Calculated properties

formula; symmetry; case; method; remark; result
Sr2YbSbO6; P21/c; -; HSE06; -; "electronic permittivity 3.61; refractive index 1.90; birefringence 0.009; reflectance below the gap 0.096; electronic polarisability 15.3 Å³ per formula unit"
trinickel diborate kotoite; -; -; r2SCAN+U; -; "highest phonon frequency 1390 cm-1; highest longitudinal phonon frequency at gamma 1390 cm-1; mean phonon frequency 507 cm-1; Debye temperature of the mean phonon frequency 972 K; widest phonon gap 229 cm-1; zero point energy 94.2 meV/atom"
BeCN2; Cm; -; HSE06; -; "electronic permittivity 3.94; refractive index 1.98; birefringence 0.569; reflectance below the gap 0.109; electronic polarisability 4.19 Å³ per formula unit"
Ba3CaIrO6; R-3c; -; PBEsol+U; -; highest polar longitudinal frequency 564 cm-1
V5Sb4; I4/m; -; r2SCAN; -; "compliances at 0 K (S11 + S12) 7.75 1/TPa; compliances at 0 K (S13) -2.40 1/TPa; compliances at 0 K (S33) 10.5 1/TPa"
Pr3IrO7; Cmcm; -; r2SCAN; -; "nearest neighbours (Ir–O) 1.97 Å; nearest neighbours (Pr–O) 2.31 Å"
Ca2SnI6; P-31m; at 300 K; r2SCAN+rVV10; -; "median free path (heat carriers) 14 nm; median speed (heat carriers) 1.2 km/s; median lifetime (heat carriers) 11 ps"
lithium hydrogen selenite; P2_12_12_1; -; r2SCAN; -; "mean on site force constant (Li) 73 N/m; mean on site force constant (H) 205 N/m; mean on site force constant (Se) 578 N/m; mean on site force constant (O) 285 N/m"
RbH2PO4·H2O; P2_1/c; electrons; HSE06 + spin-orbit coupling; -; "Seebeck coefficient at 900 K (doping 1e+18 per cm³) -548 μV/K; Seebeck coefficient at 900 K (doping 1e+19 per cm³) -351 μV/K; Seebeck coefficient at 900 K (doping 1e+20 per cm³) -167 μV/K"
Bi2NiPtO6; R3; -; r2SCAN+U and HSE06; -; "elastic constant (C11) 229 GPa; elastic constant (C12) 146 GPa; elastic constant (C13) 83.1 GPa; elastic constant (C33) 137 GPa; elastic constant (C44) 62.0 GPa; elastic constant (C14) -4.1 GPa"
LaCuMgS3; P2_1/m; at 300 K; r2SCAN; -; "lattice thermal conductivity 2.3 W/(m K); isotopically pure lattice thermal conductivity 2.3 W/(m K); lattice thermal conductivity in 100 nm grains 1.6 W/(m K); lattice thermal diffusivity 1.2 mm²/s; isochoric heat capacity 1.89 MJ/(m³ K); heat capacity weighted anharmonic linewidth percent of frequency 3.7"
Ba3Si2As4; C2/c; -; HSE06 + spin-orbit coupling; -; undoped carriers of each sign (900 K) 5e+16 per cm³
Y(SeO3)F; P21/c; -; r2SCAN; -; volume 13.5 Å³/atom
KNaPrNbO5; P4/nmm; -; r2SCAN; -; "electron Frohlich coupling 3.52; electron polaron binding 189 meV; electron polaron mass 1.9 m_e; hole Frohlich coupling 6.28; mean longitudinal polar phonon 51 meV"
CuSb2Xe4F20; I-4; -; r2SCAN+rVV10; -; "rms displacement along one axis at 0 K (Cu) 0.047 Å; rms displacement along one axis at 0 K (Sb) 0.045 Å; rms displacement along one axis at 0 K (Xe) 0.046 Å; rms displacement along one axis at 0 K (F) 0.080 Å"
C5H8LiNO4; P1; electrons; HSE06 + spin-orbit coupling; The electrons are so heavy that they may hop rather than move in bands, which the calculation assumes; "Seebeck coefficient at 900 K (doping 1e+18 per cm³) -783 μV/K; Seebeck coefficient at 900 K (doping 1e+19 per cm³) -585 μV/K; Seebeck coefficient at 900 K (doping 1e+20 per cm³) -387 μV/K; Seebeck coefficient at 900 K (doping 1e+21 per cm³) -188 μV/K"